| Compound | Case | Functional | Remark | ¹⁴N isotropic hyperfine coupling constant [MHz] | Dipolar hyperfine coupling T of ¹⁴N (A∥ = A$_{iso}$ + 2T) [MHz] | ¹⁴N quadrupole coupling constant e²qQ/h [MHz] | Nuclear quadrupole coupling asymmetry η | net spin within the atom's Voronoi cell [electrons] | s-orbital spin population in the atom's PAW sphere [electrons] |
|---|---|---|---|---|---|---|---|---|---|
| beta-silicon nitride | Si$_{N}$-O$_{i}$ associate, charge 0, spin 1/2, on the N site with 3 Si at a mean 1.74 Å, about C1 symmetry, nucleus: N with 3 Si at 1.69 to 1.75 Å, 2.9 Å from the atom with the most spin | HSE06 hybrid DFT | this charge is never the stable one | 9.79 | 2.11 | -1.79 | 0.53 | 0.047 | 0.004 |